{"formula": "C4H10N4Si", "sg": "P2_1", "xc": "r2SCAN+rVV10", "band gap pressure coefficient [meV/GPa]": -24.5, "calculated hydrostatic deformation potential of the gap (dE_g/dlnV) [eV]": 0.22, "calculated hydrostatic deformation potential of the lowest direct gap (dE/d ln V) [eV]": 0.22, "bulk modulus [GPa]": 9.1}
{"formula": "Li6CuCl8", "sg": "I4/mmm", "xc": "r²SCAN", "band gap pressure coefficient [meV/GPa]": -40.4, "calculated hydrostatic deformation potential of the gap (dE_g/dlnV) [eV]": 1.24, "calculated hydrostatic deformation potential of the lowest direct gap (dE/d ln V) [eV]": 1.24, "relative change in magnetic moment per unit volumetric strain, (dM/M)/(dV/V)": 0.09, "bulk modulus [GPa]": 30.6}
{"formula": "Sr4OBr6", "sg": "P6_3mc", "xc": "r2SCAN+rVV10", "band gap pressure coefficient [meV/GPa]": 114, "calculated hydrostatic deformation potential of the gap (dE_g/dlnV) [eV]": -4.07, "calculated hydrostatic deformation potential of the lowest direct gap (dE/d ln V) [eV]": -4.02, "bulk modulus [GPa]": 35.8}
{"formula": "C7H8O", "sg": "P2_1", "xc": "r2SCAN+rVV10", "band gap pressure coefficient [meV/GPa]": -134, "calculated hydrostatic deformation potential of the gap (dE_g/dlnV) [eV]": 1.42, "calculated hydrostatic deformation potential of the lowest direct gap (dE/d ln V) [eV]": 1.26, "bulk modulus [GPa]": 10.5}
{"formula": "C10H14N3NaO5S", "sg": "P-1", "xc": "r2SCAN+rVV10", "band gap pressure coefficient [meV/GPa]": 13.2, "calculated hydrostatic deformation potential of the gap (dE_g/dlnV) [eV]": -0.25, "calculated hydrostatic deformation potential of the lowest direct gap (dE/d ln V) [eV]": 0.43, "bulk modulus [GPa]": 18.8}
{"formula": "Ca2BiRhO6", "sg": "P2_1/c", "xc": "r²SCAN", "band gap pressure coefficient [meV/GPa]": 33.3, "calculated hydrostatic deformation potential of the gap (dE_g/dlnV) [eV]": -4.91, "calculated hydrostatic deformation potential of the lowest direct gap (dE/d ln V) [eV]": -5.20, "bulk modulus [GPa]": 147}
{"formula": "BiAlSe3", "sg": "Ama2", "xc": "r2SCAN+rVV10", "band gap pressure coefficient [meV/GPa]": -71.1, "calculated hydrostatic deformation potential of the gap (dE_g/dlnV) [eV]": 1.53, "calculated hydrostatic deformation potential of the lowest direct gap (dE/d ln V) [eV]": 4.16, "bulk modulus [GPa]": 21.5}
{"formula": "Mg3Cr2Si3O12", "sg": "Ia-3d", "xc": "r2SCAN+U", "band gap pressure coefficient [meV/GPa]": 14.2, "calculated hydrostatic deformation potential of the gap (dE_g/dlnV) [eV]": -2.36, "calculated hydrostatic deformation potential of the lowest direct gap (dE/d ln V) [eV]": -2.18, "relative change in magnetic moment per unit volumetric strain, (dM/M)/(dV/V)": 0.08, "bulk modulus [GPa]": 166}